Calculations on a Cu_Ga center in wurtzite GaN in P6₃mc, hexagonal (charge 0, spin 1, about Cs symmetry, nucleus: Ga with 4 N at 1.94 to 1.96 Å, 3.23 Å from the atom with the most spin) with r2SCAN on HSE06 geometries (remark: the sign means little, as η is near 1) yield a CQ(⁶⁹Ga) of 4.78 MHz.
Calculations on Ge on Ga's site next to a vacancy of Ga in β-Ga2O3 in C2/m (charge 0, spin 1, on the Ga site with 4 O at a mean 1.84 Å and the Ga site with 4 O at a mean 1.84 Å, about C2h symmetry, nucleus: Ga with 4 O at 1.83 to 1.86 Å, 4.28 Å from the atom with the most spin, mean of 2 alike) with PBEsol on HSE06 geometries yield a CQ(⁶⁹Ga) of 14.7 MHz and a Voronoi spin population of the atom of 0.000 electrons.
Calculations on the V_O-V_Ga associate in GaInO₄Zn in P2/m, monoclinic (Ga and Zn ordered in rows, charge 0, spin 1/2, on the O site with 2 Ga and 2 Zn at a mean 1.99 Å, about C1 symmetry, nucleus: Ga with 5 O at 1.87 to 2.17 Å, 1.88 Å from the atom with the most spin) with HSE (remark: the sign means little, as η is near 1) yield a CQ(⁶⁹Ga) of 6.66 MHz and an asymmetry parameter η of 0.99.